1. W2Al in I4/mmm: OFR2 density of states within about 0.2 eV of the Fermi energy 0.727 states/eV per atom, Fermi-surface average of v_F 3.786 10⁵ m/s
2. BaMg2AgAl in I4mm: LDA density of states within about 0.2 eV of the Fermi energy 0.816 states/eV per atom
3. LaZnIn2 in P4/mmm: HISS density of states within about 0.2 eV of the Fermi energy 0.286 states/eV per atom, Fermi-surface average of v_F 8.932 10⁵ m/s
4. Ir2CuZn4 in Cmmm, using the Ir2AuZn4 cell parameters: BLYP density of states within about 0.2 eV of the Fermi energy 0.264 states/eV per atom
5. B1 HfC: WC density of states within about 0.2 eV of the Fermi energy 0.142 states/eV per atom
6. FeCo2Al4 in I4/mmm: r2SCAN (remark: doubtful) density of states within about 0.2 eV of the Fermi energy 0.222 states/eV per atom, spin polarisation in the vicinity of the Fermi level -39.67 %, shear modulus (VRH average) 102.5 GPa, aggregate Young's modulus Y (VRH) 244.2 GPa, second-order elastic constant C11 254.6 GPa, second-order elastic constant C12 69.09 GPa
7. D019 WIr3 in P63/mmc: r2SCAN-L (remark: doubtful) density of states within about 0.2 eV of the Fermi energy 0.563 states/eV per atom
8. TiMoZn4 in P4/mmm: OFR2 density of states within about 0.2 eV of the Fermi energy 0.416 states/eV per atom
9. Hf2PdAu3 in P4mm: r2SCAN density of states within about 0.2 eV of the Fermi energy 0.248 states/eV per atom, ħω_p (directional average) 3.459 eV, free-carrier plasma energy in the ab plane 4.149 eV, unscreened plasma frequency along c 1.211 eV, direction-averaged ρλ 25.31 10⁻¹⁶ Ω m², ρλ perpendicular to the c-axis 17.65 10⁻¹⁶ Ω m²
10. ZrPtCoZn in I-4m2: PBEsol density of states within about 0.2 eV of the Fermi energy 0.449 states/eV per atom, Fermi-surface average of v_F 3.970 10⁵ m/s, spin polarisation in the vicinity of the Fermi level 32.76 %, shear modulus (VRH average) 44.25 GPa, aggregate Young's modulus Y (VRH) 122.5 GPa, second-order elastic constant C11 203.8 GPa
11. Ni2HfGe2 in I4/mmm: AM05 density of states within about 0.2 eV of the Fermi energy 0.570 states/eV per atom
12. CsCl-type VRu, (111) plane strained biaxially by -2%: LDA density of states within about 0.2 eV of the Fermi energy 1.593 states/eV per atom, Fermi-surface average of v_F 3.057 10⁵ m/s
13. Sr2AlO4 in I4/mmm: TPSS (remark: doubtful: the average over energy may be far from the value at the Fermi level itself, and can even change the other way) density of states within about 0.2 eV of the Fermi energy 1.020 states/eV per atom
14. SnHg4S2Te3 in Cm: r2SCAN-L density of states within about 0.2 eV of the Fermi energy 0.148 states/eV per atom
15. ScTi2N3 in P-3m1: HSE06 density of states within about 0.2 eV of the Fermi energy 0.237 states/eV per atom, shear modulus (VRH average) 190.8 GPa, aggregate Young's modulus Y (VRH) 465.2 GPa, second-order elastic constant C11 514.0 GPa, second-order elastic constant C12 141.0 GPa, second-order elastic constant C13 159.2 GPa
16. Ta2CrTiMn2 in C2/m: PBEsol+SOC density of states within about 0.2 eV of the Fermi energy 0.982 states/eV per atom, maximum local spin moment 1.017 Bohr magnetons, magnitude of the largest atomic orbital magnetic moment 0.007 Bohr magnetons